DFT results

With r2SCAN+rVV10, we obtain for the reaction Si-O + H2O → Si-OH + H-O of one molecule with one Si-O bond in Si$_{28}$B$_6$P$_4$O$_{75}$ glass (a borophosphosilicate with Si, B and P in the atomic proportions 14:3:2) (attack on Si bonded to 4 O, cleaving one typical 1.61 Å bond to O that bridges 2 Si at 144°) (remark: the glass is a bond-switching model) a ZPE(TS) − ZPE(free gas) − ZPE(empty glass) of 0.03 eV and a reaction-energy zero-point correction ΔZPE (free gas and pristine glass as reference) of 0.11 eV.
Calculations on diffusion of the interstitial C along the Σ5 (310)[001] symmetric tilt grain boundary in L12 Al3Sc with r²SCAN (remark: not checked against measurements) yield a migration energy along [001] of 1.36 eV, a migration energy along [1$\bar{3}$0] of 1.98 eV, a minimum migration barrier over directions, relative to the bulk value of -0.62 eV and a migration barrier in the easiest direction minus the bulk's, plus the segregation energy of -1.48 eV.
With vdW-DF2, we obtain for atomic F adsorbed on bare WC(0001), ending in W (coverage 1.14 per nm²) (remark: the same calculation in r2SCAN+rVV10 missed its lab check) an adsorption energy, negative when adsorption is favourable of -4.98 eV and an E(adsorbate/surface) − E(surface) − ½E(F$_2$) of -4.07 eV.
Calculations on an O atom (bonded to 1 In, 1 Ga and 2 Zn at 1.82 to 2.40 Å) in amorphous InGaZnO4 of low density (4.75 g/cm³) (defect-free, quenched sample 7) with r²SCAN (remark: such values missed their lab check; a learned potential made the glass) yield a C_Q(¹⁷O) of 2.80 MHz and a η$_Q$ of 0.87.
With r2SCAN+rVV10 on rev-vdW-DF2 geometries, we obtain for an ordered monolayer of the alkyne C12H5F17 (Si-H* + R-C≡CH → Si-CH=CHR*, R = 1H,1H,2H,2H-perfluorodecyl) on Si(100)-(2×1), with one H on each dimer atom (3.38 molecules per nm², 2 per cell) (remark: not checked against measurements) a reaction energy per molecule relative to the uncoated surface and gas-phase molecules (negative = favorable) of -2.95 eV.
With optB88-vdW//r2SCAN+rVV10, we obtain for the reaction [C6H6N]* + MoO2Cl2 → Cl* + [C6H6N]MoO2Cl at a full inhibitor layer of aniline (bound by aniline + OH* → C6H6N* + H2O; 4.5 per nm²) on a-Al$_2$O$_3$ (7.2 OH/nm²) (in-plane cell area 1.11 nm²) (remark: not checked against measurements; from a constrained structure, not a true saddle; one patch of a glass that a learned potential made; the constraint may raise the top; the slab has a lower form) a ΔE$_{TS}$ (vs. separated reactants) of 1.02 eV and an E$_a$ from the adsorbed state of 1.41 eV.
With GGA-PBEsol, we obtain for orthorhombic Pca2_1 ZrO$_2$ doped with Sn on 3.12% of the cation sites, with uncompensated vacancies on 1.56% of the O sites (relaxed lattice parameters and positions (zero stress), one Zr$_{31}$SnO$_{63}$ SQS, no configurational averaging) (remark: not checked against measurements) a mean static k value at fixed strain of 26.9, an orientationally averaged ε$_∞$ of 5.63, a κ along the long axis a (static, fixed strain) of 23.2, a constant-strain static dielectric constant, b-axis component of 28.9 and a clamped static relative permittivity along the polar axis c of 28.8.
With B2GP-PLYP-D3(BJ)//ωB97X-D3(BJ), we obtain for Br⁻ production by DEA to gas-phase SbHBr$_2$ with SbHBr as the neutral fragment (remark: not checked against measurements) a thermodynamic threshold energy at 0 K of -0.52 eV.
Calculations on the oxygen–carbon complex (O$_{i}$–C$_{Si}$) in quartz (SiO$_2$) in P3$_2$21 (lowest-energy configuration for each charge state) with HSE06 (remark: the supercell may bias an open shell's anisotropy; not checked against measurements) yield an algebraically smallest eigenvalue of P$_{ij}$, the elastic dipole tensor, in the +1 charge state with E$_F$ at the valence-band edge (positive if the crystal expands) of -9.5 eV, a median eigenvalue of P$_{ij}$ for q = +1 and E$_F$ = E$_v$ (positive = lattice expansion) of -4.5 eV and an elastic dipole tensor, max. principal value (q = +1, E$_F$ at VBM, > 0 for expansion) of 8.3 eV.
With r²SCAN, we obtain for interstitial B in a stack of amorphous Al2O3 between Mo(110) electrodes (1.6 Å from the electrode's outer plane at interface 1, 8.9×10¹³ per cm²) (remark: one site in one model) a ΔN$_{Bader}$ of the electrode due to the defect (positive for electrons gained) of -0.88, a nearest-neighbour distance of the B atom (B–Al) of 2.14 Å and a net Bader charge of the B atom of -2.16 e.
Calculations on CH$_3$CHOH* → CH$_3$CHO* + H* on Mo(110) with rev-vdW-DF2 (remark: not checked against measurements) yield an energy change of the surface reaction, each species adsorbed on its own of -1.27 eV.
With B2GP-PLYP-D3(BJ)//ωB97X-D3(BJ), we obtain for the gas-phase dissociative ionization e⁻ + InH2Ph → InHPh⁺ + H + 2 e⁻ (remark: not checked against measurements) a thermodynamic threshold energy at 0 K of 9.03 eV.
With LDA, we obtain for a rutile TiO$_2$ supercell (8 formula units) containing 1 oxygen vacancy and 2 Al substituting for Ti (most stable of the arrangements considered, (101) epilayer, +2% equibiaxial strain, symmetry P1, directions of the ideal rutile lattice, one domain at 0 K, strain held constant) (remark: the same calculation in r2SCAN+rVV10 missed its lab check; undoped rutile TiO2 comes out much too soft) an average static dielectric constant of 45.8, an out-of-plane ε(0) of 62.5, an ε$_s$ along a of 28.5, a static dielectric constant along b of 29.4 and a c-axis static dielectric constant of 79.6.
With HSE06 on r2SCAN geometries, we obtain for an O atom (bonded to 3 In and 1 Ga; 3.33 Å from the defect) at interstitial H (charge +1; as a hydroxyl; nearest metals Ga at 2.4 Å, Ga at 2.7 Å, In at 2.7 Å, Zn at 2.8 Å and Ga at 2.9 Å) in amorphous In-Ga-Zn oxide (In:Ga:Zn = 2:3:1) (remark: such values missed their lab check; a learned potential made the glass) a C_Q(¹⁷O) of -2.15 MHz.
With GGA-PBEsol, we obtain for randomly placed Al vacancies in Al3Nb in I4/mmm (D022 structure, 6.2 per 100 lattice sites, or 8% of the Al sites) a volumetric mass density of 4.48 g/cc and a (V − V$_{perfect}$)/V$_{perfect}$ at equal number of lattice sites (uncertainty ≥ 0.5 pp) of -1.2 %.
Calculations on lutetium-doped Hf$_{0.5}$Zr$_{0.5}$O$_2$ in the polar Pca2_1 phase, Lu on 12.5% of cation sites with compensating V_O on 3.12% of O sites (relaxed lattice parameters and positions (zero stress), one Hf$_{14}$Zr$_{14}$Lu$_4$O$_{62}$ SQS, no configurational averaging) with GGA-PBEsol (remark: not checked against measurements) yield an a-axis lattice constant of 5.235 Å, a unit-cell edge b of 5.062 Å and a lattice parameter c of 5.105 Å.